DFT results

crystal; symmetry; case; method; result
Ga2ZnMgSr; I-4m2, no. 119; +0.75% biaxial strain in the (110) plane; r2SCAN+SOC; "near-Fermi-level density of states (DOS, window half-width ≈ 0.2 eV) 0.405 states/eV per atom; elastic strain energy 0.780 meV/atom; average in-plane stress (tensile positive) 0.766 GPa"
LiV3; Cmmm, no. 65; -; PBEsol; "near-Fermi-level density of states (DOS, window half-width ≈ 0.2 eV) 1.074 states/eV per atom; average Fermi velocity 2.950 10⁵ m/s; ħω_p (directional average) 5.128 eV; directionally averaged resistivity–mean free path product 7.391 10⁻¹⁶ Ω m²"
TiYB4; P6/mmm, no. 191; on the lattice of YZrB4; HSE12; near-Fermi-level density of states (DOS, window half-width ≈ 0.2 eV) 0.204 states/eV per atom
Au2NiIn; I-4m2; -; BLYP; "near-Fermi-level density of states (DOS, window half-width ≈ 0.2 eV) 0.475 states/eV per atom; average Fermi velocity 6.822 10⁵ m/s"